formula; space group; case; functional; remark; ionization potential [eV]
alpha-Mg₂C₃; -; (100) facet, 7.9 Å film; HSE12s; -; 4.91
InSeO₃F; P1̄; (001) facet, 13.1 Å film; GGA-PBEsol; -; 7.03
Sr2TeBr2; R-3m; sheet, 2 layers; TASK; -; 6.18
ordered Hg₀.₅Zn₀.₅Se; Cm; (010) facet, 8.3 Å film; SG4; -; 5.39
ordered WSe₀.₅Te₁.₅; Cm; atomically thin sheet, 4 layers; optB88-vdW; doubtful; 4.16
ordered Cd₀.₅Zn₀.₅Se₀.₅Te₀.₅; Cc; (010) facet, 12.9 Å film; optB88-vdW; -; 5.61
InGaAl3P5; Imm2; (100) surface, 7.8 Å film; optPBE-vdW; -; 5.66
Sr2CdPAs; Cmc21; (100) surface, 8.7 Å film; r²SCAN; -; 3.72